Computed values

* NaMgAs (space group P4/nmm), +1.2% biaxial strain in the (001) plane: GGA-PBE out-of-plane strain ε⊥ for the (001) orientation -0.742 %
* samarium ruthenium silicide SmRuSi (space group P4/nmm, #129), under biaxial strain of +0.8% in the (001) plane: GGA-PBEsol out-of-plane strain ε⊥ for the (001) orientation -0.731 %
* Ca₃Cu₂O₄Cl₂ (space group I4/mmm, #139), under biaxial strain of -1% in the (001) plane: GGA-PBE out-of-plane strain ε⊥ for the (001) orientation 2.248 %
* chromium phosphide Cr₃P (space group I4̄, #82), under biaxial strain of +1% in the (001) plane: GGA-PBE (remark: doubtful) out-of-plane strain ε⊥ for the (001) orientation -0.816 %
* intermetallic Bi₂Pd (space group I4/mmm, #139), under biaxial strain of -2.4% in the (001) plane: PBE+D3(BJ) out-of-plane strain ε⊥ for the (001) orientation 3.099 %
* SrLa₂P₂Cl₂ (space group Cc, #9), under biaxial strain of +1% in the (001) plane: GGA-PBEsol out-of-plane strain ε⊥ for the (001) orientation -0.772 %
* terbium rhodium silicide TbRhSi₃ (space group I4mm, #107), under biaxial strain of +1.5% in the (001) plane: GGA-PBE out-of-plane strain ε⊥ for the (001) orientation -1.248 %
* GaN₅O₁₄ (space group I4̄, #82), under biaxial strain of +1.5% in the (001) plane: r2SCAN+D3(BJ) out-of-plane strain ε⊥ for the (001) orientation -1.292 %